DFT-LDA predicts that spinel CuRh2S4 (remark: doubtful: the average over energy may be far from the value at the Fermi level itself, and can even change the other way) has a DOS within ~0.4 eV of EF of 0.496 states/eV per atom.
DFT (r2SCAN) predicts that InMo (Pm-3m) has a DOS within ~0.4 eV of EF of 1.097 states/eV per atom.